## ordered Ga$_{0.75}$Al$_{0.25}$Sb (Cm), Sn on the Al site (Sn$_\text{Al}$) (site 1 of 2), 1 in 4
PBEsol results
a-axis length: 14.25 Å
cell parameter along the b axis: 8.762 Å
lattice parameter c: 10.33 Å
⟨d$_{NN}$⟩ (dopant site, 4-fold coordination): 2.838 Å
relative change in mean atomic volume: 1.876 %